Calculations on ReSnTeS2Se in Cm (-1.5% biaxial strain in the (010) plane) with r²SCAN yield a lattice constant a of 12.30 Å, a lattice constant b of 7.093 Å, a lattice constant c of 8.998 Å, a density of 6.587 g/cm³, a mean distance to the nearest neighbour of 2.474 Å and a shortest distance from S to its first shell of neighbours of 2.334 Å.
With GLLB-SC, we obtain for monoclinic Zn₄SeTe₂S in No. 8 (+1.6% uniaxial strain along [001], other dimensions held) a mean electron effective mass of 0.13 m_e.